Computed values

* YAlF6 (Fm-3m), F_i center: r²SCAN with HSE06 band edges ZPL (e⁻ capture at q = 0) 6.58 eV, Franck–Condon relaxation energy on electron trapping by the 0 charge state 2.75 eV, avg. phonon energy (e⁻ capture at q = 0) 55 meV, lower limit of the Huang-Rhys parameter for electron capture at q = 0 50.3, classical electron capture barrier for charge state 0 1.34 eV, free-to-bound emission peak (radiative electron capture, initial q = 0) 3.83 eV